Computed values

Task: estimate the r2SCAN meta-GGA result for niobium nitride in Fm-3m (relaxed (110)[1-10] shear, constant hydrostatic P = 4 GPa, stress and strain measured from the pressurized state) (remark: in r2SCAN the structure is unstable, or nearly so, even before it's strained).
Answer: Cauchy shear stress at 1.4% shear strain 4.08 GPa, Cauchy shear stress at 3.5% shear strain 9.60 GPa, Cauchy shear stress at 7% shear strain 17.8 GPa, Cauchy shear stress at 10.5% shear strain 24.0 GPa, Cauchy shear stress at 14% shear strain 27.2 GPa and Cauchy shear stress at 17.5% shear strain 27.9 GPa

Task: estimate the RPBE//r²SCAN+rVV10 result for the ligand transfer F* + Si(CH3)3(NMe2) → NMe2* + SiF(CH3)3, which hands NMe2 to a top Al atom (originally bonded to 5 F) on α-AlF3(01-12), five-coordinated site (cell area 1.92 nm²) (remark: r2SCAN+rVV10 missed its lab check on barriers).
Answer: activation energy from the adsorbed state 1.30 eV, TS energy relative to separated reactants 1.85 eV and barrier for the reverse step, starting from the adsorbed products 0.74 eV